formula	space group	method	screened Coulomb interaction parameter μ
rock-salt TiN	Fm-3m	a calculation of the electrons' pair interaction (RPA screening on LDA's bands)	0.26
H3S2Zr2	R3m	a calculation of the electrons' pair interaction (RPA screening on LDA's bands)	0.54
O2S2Sc3	R-3m	a calculation of the electrons' pair interaction (RPA screening on LDA's bands)	0.38
HfSc2Ti6	P6/mmm	a calculation of the electrons' pair interaction (RPA screening on LDA's bands)	0.31